DFT results

r2SCAN+rVV10 run on Al6As5Sb (P-4m2), at 3 GPa finished: calculated band-gap energy = 1.28 eV
DFT-r2SCAN run on ordered Si0.5Sn0.5 (Amm2) finished: calculated band-gap energy = 0.00 eV
DFT-HSE06 run on HfTi5N6 (P-6m2) finished: calculated band-gap energy = 0.00 eV
HISS run on SrIrF6 (R-3) (remark: doubtful) finished: calculated band-gap energy = 3.26 eV
DFT-HSE06 run on Sr3Sc2O5S (P4/mmm), +0.75% biaxial strain in the (001) plane finished: calculated band-gap energy = 4.69 eV
DFT (LDA) run on PdAl6Ge2 (P-62m) finished: calculated band-gap energy = 0.00 eV
DFT (LDA) run on geikielite (MgTiO3) finished: calculated band-gap energy = 3.55 eV; vs experimental value: band gap 3.7 eV (298 K)
DFT-HSE06 run on M'-GdTaO4, +1% biaxial strain in the (001) plane finished: calculated band-gap energy = 5.75 eV
HISS run on YLuSbTe (C2/m) finished: calculated band-gap energy = 0.00 eV
PBEsol+DMFT run on HfV2C2 (Immm) finished: calculated band-gap energy = 0.00 eV
GAM run on BaO2 (Cmcm), -3.6% uniaxial strain along [010] finished: calculated band-gap energy = 2.22 eV
r2SCAN+D3(BJ) run on ordered In0.75Ga0.25Se0.75S0.25 (R3m), +1.5% shear strain between [1-100] and [0001] finished: calculated band-gap energy = 0.92 eV
r2SCAN+rVV10 run on ordered Mg0.75Zn0.25S (I-42m) finished: calculated band-gap energy = 3.70 eV
DFT (LDA) run on NbVN2 (P3m1) finished: calculated band-gap energy = 0.00 eV
DFT-PBEsol run on Ta5NbC3 (P3m1) finished: calculated band-gap energy = 0.00 eV
GW (G0W0 from r2SCAN) run on BaSrAl3GaO8 (P3) finished: calculated band-gap energy = 6.50 eV
DFT-PBEsol run on BiCuSeO (P4/nmm), at 3 GPa finished: calculated band-gap energy = 0.36 eV; vs experimental value: BiCuSeO (ZrCuSiAs type, P4/nmm) at ambient pressure: band gap 0.8 eV
DFT-HSE06 run on SrBe2N2 (I4/mcm), on the lattice of BaBe2N2 finished: calculated band-gap energy = 1.94 eV
MN15 run on Na2HgSe2 (I4/mmm), +1.6% biaxial strain in the (001) plane, other dimensions held finished: calculated band-gap energy = 3.24 eV
DD-r2SCANH run on Ti2Ge3C5 (P3m1) finished: calculated band-gap energy = 1.63 eV
HISS run on PtSi2 (Fm-3m) finished: calculated band-gap energy = 0.00 eV
SCAN+rVV10 run on GaAlS3 (Cmc21) finished: calculated band-gap energy = 2.90 eV
PBEsol+DMFT run on ZrNiCuAl (F-43m), -0.75% biaxial strain in the (001) plane finished: calculated band-gap energy = 0.00 eV
SCAN run on Sn2CuIn (P4/mmm) finished: calculated band-gap energy = 0.00 eV